DFT results

Crystal	Space group	Theory	Bulk modulus [GPa]	experimental value
cubic ZrPtGe	F-43m, no. 216	PBE	145	-
rock salt PbTe	-	GFN1-xTB (tight binding)	96	bulk modulus 41.1 GPa (NaCl type, single crystal, 298 K, ultrasonic)